When Ga5AlP4As2 [Cm] is calculated with r²SCAN+D3(BJ)-ATM (remark: doubtful: it includes the strain energy of another functional's geometry), the formation energy is -0.52 eV/atom. When Ca₃PdIn₃Sn₂ [#189] is calculated with DFT-PBEsol, the formation energy is -0.64 eV/atom. We ran rev-vdW-DF2 on PbGeAs₄Te₈ [#8] and found that its formation energy is -0.06 eV/atom. When ZrCoGe [#62] is calculated with r²SCAN+rVV10, the formation energy is -0.70 eV/atom. We ran BLYP on Pd₂Cu₇AlSn₂ [#44] (remark: doubtful: it includes the strain energy of another functional's geometry) and found that its formation energy is -0.02 eV/atom. We ran DFT (LDA) on NpAsS [#129] and found that its formation energy is -1.03 eV/atom. We ran DFT (LDA) on ZrFeP [Pnma] and found that its formation energy is -1.27 eV/atom. When Zn2Si2P3Sb [C2] is calculated with r²SCAN+rVV10, the formation energy is -0.25 eV/atom. When Hf₃ZrTi₄Pd₄ [#107] is calculated with PET-OMat-S (machine-learned potential), the formation energy is -0.47 eV/atom. When Y₃Au₅ [#189] is calculated with PET-OMAD-S (machine-learned potential), the formation energy is -0.84 eV/atom. When Sc3GaAlN5 [Imm2] is calculated with hybrid DFT (HSE06), the formation energy is -1.44 eV/atom. When Sc₈Ir₂Cu₃AuIn₂ [#6] is calculated with DFT-PBEsol, the formation energy is -0.59 eV/atom. When LiI [Fm-3m] is calculated with DFT (LDA) (remark: doubtful: it includes the strain energy of another functional's geometry), the formation energy is -1.50 eV/atom. When LiI (Fm-3m) is measured, the formation enthalpy is -270.41 kJ/mol (298.15 K). We ran r²SCAN+D3(BJ) on a free-standing 2D crystal of MoReS₄ [#7] (number of layers: 1) and found that its formation energy is -0.65 eV/atom. When Ba₂Sr₄N₃H₃ [#12] is calculated with hybrid DFT (HSE06), the formation energy is -0.55 eV/atom. We ran DFT-PBEsol on LaY2Ni2Au2 [P-1] and found that its formation energy is -0.63 eV/atom.